DFT results

compound	symmetry	case	method	a-axis lattice constant [Å]	unit cell dimension b [Å]	c [Å]	mean dopant–neighbour distance over the 12 closest atoms [Å]	relative change in volume per atom [%]
In7Sn5	No. 25	Al replacing Sn (next to 6 In and 6 Sn), 6.67% Al	r²SCAN	3.542	10.47	8.605	3.277	-0.776